SnGe3 (Pmn21)
functional: PET-OMat-S (machine-learned potential)
formation energy: 0.0 eV per atom

RbInSe (Cmcm)
functional: DFT (LDA)
remark: doubtful: it includes the strain energy of another functional's geometry
formation energy: -0.8 eV per atom

BaAg₂P₄ (Fddd)
functional: TM
remark: doubtful: it includes the strain energy of another functional's geometry
formation energy: -0.3 eV per atom

YWN₃ (Cmcm)
functional: PET-OMAD-S+D3(BJ) (machine-learned potential)
formation energy: -1.1 eV per atom

CsKH₂Cl₄ (I422)
functional: DFT-PBEsol
formation energy: -1.3 eV per atom

Zr₂Fe (Cmcm)
functional: DFT-r2SCAN
remark: doubtful
formation energy: 0.0 eV per atom

Sn₂Si₄GeC (Cmm2)
functional: PET-MAD-S 1.6 (machine-learned potential)
formation energy: 0.3 eV per atom

NbTiVSi6 (Fmm2)
functional: DFT-r2SCAN
formation energy: -0.4 eV per atom